According to LDA, GaAlNAs (Pmm2) (Pmm2 ordering, 67% unlike pairs) (remark: doubtful: it includes the strain energy of another functional's geometry) has a configurational energy relative to the ordered Pmm2 structure containing 44% unlike pairs of -4.632 meV atom⁻¹.
At the SevenNet-l3i5 (machine-learned potential) level, CrMo<sub>2</sub>WC<sub>4</sub> (Pmm2) (Pmm2 ordering, 67% unlike pairs) shows a configurational energy relative to the ordered Pmm2 structure containing 44% unlike pairs of -10.20 meV atom⁻¹.